DFT results

| compound | symmetry | system | theory | remark | result |
|---|---|---|---|---|---|
| an extra Ti atom in amorphous SiOₓ with x = 1.5 | - | charge +3, Fermi level at mid-gap, mean over cells' lowest sites | HSE06 on r²SCAN geometries | not checked against measurements; the glass is a bond-switching model; the glass settled further in some cells | solution energy relative to an isolated Ti atom 1.13 eV |
| hexagonal HfB$_2$ | P6/mmm | N at a vacancy trap on the Hf sublattice, N neighboring 2 B, incl. Hf vacancy formation, μ_N from NH$_3$ with H$_2$ as product, μ_Hf from pure Hf | r2SCAN | not checked against measurements | E$_{sol}$ (no ZPE) 8.34 eV; solution energy E$_{sol}$ including zero-point energy 7.92 eV |